Calculated properties

With PBE0-D3(BJ)/SMD//B3LYP-D4 with 12 explicit outer waters, we obtain for the conversion of aqueous [Pd(H2O)4]²⁺ to [Pd(C2H4NO2)(H2O)2]⁺ with uptake of one C2H4NO2⁻ and loss of 2 H2O (ligand, in any protonation state: glycinate) (remark: the same calculation in ωB97M-V/SMD missed its lab check; the method's mean absolute error on like measurements is 2.2 log units; a structure keeps a stray imaginary mode) a lg K for complex formation at 25 °C of 16.1.

With r2SCAN meta-GGA, we obtain for the Al-O pair (Al on Si's site and O off-centre on a vacant Ni site) in NiSi [Pnma] (MnP type structure, 96-site supercell, 1.85 Å apart, on lattice sites 2.31 Å apart, sharing no host neighbours, O beside 2 Si) (remark: not checked against measurements; may include binding to the vacancy beside O) an Eb (positive if bound) of 0.671 eV.

With r²SCAN on HSE06 geometries, we obtain for Cu on Al's site in alpha-Al2O3 [R-3c] (charge 0, spin 1, about C3 symmetry, nucleus: Al with 6 O at 1.84 to 1.98 Å, 3.24 Å from the atom with the most spin, mean of 3 alike) (remark: the isotropic part lacks core polarization) an isotropic hyperfine parameter a for ²⁷Al of -1.80 MHz and a b(²⁷Al) = (A∥ − A_iso)/2 of 0.46 MHz.

With r²SCAN with semicore states, we obtain for an O atom (bonded to 1 In and 3 Zn at 1.93 to 2.10 Å) in amorphous In-Zn oxide (In:Zn = 1:1) (defect-free, quenched sample 1) (remark: such values missed their lab check; a learned potential made the glass) a ¹⁷O quadrupole coupling C_Q (eQV_zz/h) of 1.63 MHz.

Calculations on O vacancy with 2 added H atoms near the amorphous HfO2/amorphous In2O3 interface (within non-crystalline In2O3, 2.4 Å from interface no. 1) with r2SCAN meta-GGA (remark: one site in one model; a lower structure may be missing; the passivant doesn't stay bonded at the defect; a nearby site is lower; a lower state of another sort isn't counted; not checked against measurements) yield a reaction energy for defect passivation using H2 molecules as source or sink of atoms, Fermi level at the middle of the amorphous In2O3 band gap (exothermic negative) of -2.27 eV.

With r²SCAN-D4//PBE0-D3(BJ), we obtain for the gas-phase reaction Te(NEt2)2 + H2O → Te(NEt2)(OH) + HNEt2 (remark: not checked against measurements) a ΔH_rxn at 298 K of -5.8 kJ/mol.

Calculations on an isolated neutral F–As atom pair (different orbitals for different spins, lowest state found) with scalar-relativistic r²SCAN yield an excess of α over β electrons at an interatomic distance of 0.15 Å of 0.00, an excess of α over β electrons at an interatomic distance of 0.2 Å of 0.00, an excess of α over β electrons at an interatomic distance of 0.25 Å of 2, an excess of α over β electrons at an interatomic distance of 0.3 Å of 2, an excess of α over β electrons at an interatomic distance of 0.35 Å of 2 and an excess of α over β electrons at an interatomic distance of 0.4 Å of 2.

With HSE06 hybrid DFT, we obtain for Sc2BC2 [I4/mmm] (crystal structure from r2SCAN) an average carrier speed at the Fermi level of 5.65 ×10⁵ m/s.